First-principles data

crystal  space group  case  functional  remark  result
Ga2Al9InP6Sb6  P1  close pair  HSE06 hybrid DFT  doubtful: the reference from which the result counts may be unsound  pair binding energy (negative = bound) 0.036 eV
Al3As2Sb  Pmn2_1, no. 31  Zn incorporated on the Al sublattice (next to 4 As), 2.78% Zn-doped  r2SCAN meta-GGA  -  lattice parameter a 4.099 Å; b-axis lattice constant 12.45 Å; c lattice constant 5.849 Å; mean dopant–neighbour distance over the 4 closest atoms 2.480 Å; ΔV/V (per-atom volumes) -0.201 %
lithium manganese chloride LiMnCl3  R-3, no. 148  -  SevenNet-0 (machine-learned potential)  -  second-order elastic constant C44 2.72 GPa; frequency of the highest optical mode at Γ in the computed cell 231.6 cm-1; Poisson's ratio (Hill) 0.357; longitudinal wave speed cL in a polycrystal 3.112 km/s; transverse acoustic velocity vT in polycrystalline form 1.468 km/s; elastic Debye temperature θD 177.9 K
scandium silicide Sc3Si2  P4/mbm, no. 127  Ni incorporated on the Si sublattice, 1 of 12 replaced  DFT (PBEsol)  -  mean density of states in a window of roughly ±0.4 eV centred on EF 0.903 states/eV per atom
SrEuMg2Bi4 intermetallic  Cmcm, no. 63  -  DFT (PBEsol)  -  enthalpy of formation -0.6 eV atom⁻¹
ZrCr2Al4  I4/mmm  neutral Zr-on-Al antisite, 28-atom cell, from the pure elements  HSE06 hybrid DFT  doubtful: it includes the strain energy of another functional's geometry  E_f 1.5 eV
Sc2TiZn3 intermetallic  P4/mmm, no. 123  (101) face, t_film = 12.3 Å  DFT-LDA  -  mean density of states in a window of roughly ±0.2 eV centred on EF 1.176 states/eV per atom
CaThBr6  Pmma  sheet, 2 layers  HSEsol+SOC  doubtful: the cell may not be fully relaxed  E_vac − E_CBM 4.0 eV